Computed values

hydroxylated tetragonal SrTiO3(001), SrO-ended, with 3.3 OH that bridge two Sr and 3.3 lattice OH per nm², etch step *Sr + *OH + HF(g) + H2O(g) → *Sr-F + H2O(g) + H2O(g) (HF turning OH into H2O, with H2O as the proton's relay, with its F going to Sr), 1.21 nm² cell by r2SCAN+rVV10 (remark: the saddle covers only a later part of the step; the saddle may be that of another motion; the surface is metastable, as it has a lower form) => zero-point energy (ZPE) contribution to the barrier height, relative to the path's starting point -0.03 eV, ΔZPE of the transition state relative to the separated reactants 0.23 eV
surface reaction Al(CH3CH(CH2)CH3)3Br(ads) → Al(CH3CH(CH2)CH3)2Br(ads) + CH3CH(CH2)CH3(ads) on Al3Sc(111) with mixed Al/Sc termination by harmonic transition-state theory on RPBE//rev-vdW-DF2 => log10 of the forward rate constant in s⁻¹ at 200 °C 8.0, log10 of the forward rate constant in s⁻¹ at 300 °C 8.8, log10 of the forward rate constant in s⁻¹ at 400 °C 9.3, log10 of the reverse rate constant in s⁻¹ at 300 °C, per site at unit coverages 3.5
diffusion of the Ni vacancy in bulk NiAl by RPBE (remark: the same calculation in r2SCAN missed its lab check) => E_mig 2.38 eV
gas-phase reaction P(OtBu)3 + NH3 → P(NH2)(OtBu)2 + tBuOH by CCSD(T)//PBE0-D3(BJ) (remark: not checked against measurements) => heat of reaction at 298 K (ΔH, negative if exothermic) 36.5 kJ mol⁻¹